r2SCAN+SOC run on hexagonal sodium phosphide, electrons finished: Seebeck coefficient at 600 K (doping 1e+18 per cm³) = -341 μV/K, Seebeck coefficient at 600 K (doping 1e+19 per cm³) = -161 μV/K, Seebeck coefficient at 600 K (doping 1e+20 per cm³) = -53 μV/K
r²SCAN run on Ba2Sn3O8 [C2/m], at 600 K finished: frequency below which heat is carried (50%) = 51 cm-1, frequency below which heat is carried (90%) = 155 cm-1